DFT results

MACE-MPA-0 (machine-learned potential) run on AgMg7Si4 [Cm, No. 8], far configuration finished: pair interaction energy (negative = attractive) = 0.060 eV
HSE06 hybrid DFT run on PbRh8Ge5Si2 [P1, No. 1], near configuration (remark: doubtful: it includes the strain energy of another functional's geometry) finished: pair interaction energy (negative = attractive) = -0.145 eV
r2SCAN meta-GGA run on Ru7SSi8 [P1, No. 1], near configuration (remark: doubtful: a label or description may not fit the structure that was computed) finished: pair interaction energy (negative = attractive) = -1.111 eV
rSCAN run on Bi8Se5Cl [R3m, No. 160], intermediate pair (remark: doubtful: it includes the strain energy of another functional's geometry) finished: pair interaction energy (negative = attractive) = 0.432 eV
DFT-LDA run on Ni11AsSi4 [Ama2, No. 40], far configuration (remark: doubtful: it includes the strain energy of another functional's geometry) finished: pair interaction energy (negative = attractive) = 0.316 eV
PET-OMat-S (machine-learned potential) run on Pt4Rh5CuRu10 [Pm, No. 6], near configuration finished: pair interaction energy (negative = attractive) = -0.018 eV
r2SCAN meta-GGA run on Mo9W10Hf2C21 [P3, No. 143], intermediate pair (remark: doubtful) finished: pair interaction energy (negative = attractive) = 0.177 eV
DFT (PBEsol) run on Sc8HfGe3N3 [P1, No. 1], near configuration (remark: doubtful: the reference from which the result counts may be unsound) finished: pair interaction energy (negative = attractive) = 0.172 eV
r2SCAN+D3(BJ)-ATM+SOC run on Nb25La2C27 [Immm, No. 71], near configuration (remark: doubtful: it includes the strain energy of another functional's geometry) finished: pair interaction energy (negative = attractive) = -0.862 eV
PET-MAD-S 1.6 (machine-learned potential) run on Mg7BeC16 [Immm], far pair finished: pair interaction energy (negative = attractive) = 1.821 eV
PET-OMat-S (machine-learned potential) run on Co2Mn27 [Cm, No. 8], near configuration finished: pair interaction energy (negative = attractive) = -0.184 eV
r2SCAN meta-GGA run on Mg5Pt20Zn13Sn2 [I4], close pair (remark: doubtful) finished: pair interaction energy (negative = attractive) = 0.268 eV
DFT (PBEsol) run on Bi2Au4LaBa9 [P1, No. 1], near configuration (remark: doubtful: the reference from which the result counts may be unsound) finished: pair interaction energy (negative = attractive) = -0.303 eV
rev-vdW-DF2 run on Cu4Mg2Si2S2SbTe5 [P1, No. 1], near configuration (remark: doubtful: it includes the strain energy of another functional's geometry) finished: pair interaction energy (negative = attractive) = -0.289 eV
optPBE-vdW run on Al2NiCo7Sc2 [P2_1, No. 4], intermediate pair (remark: doubtful: it includes the strain energy of another functional's geometry) finished: pair interaction energy (negative = attractive) = 0.023 eV
HSE06 hybrid DFT run on Ta12MoW5 [Cm], middle pair (remark: doubtful: it includes the strain energy of another functional's geometry) finished: pair interaction energy (negative = attractive) = -0.007 eV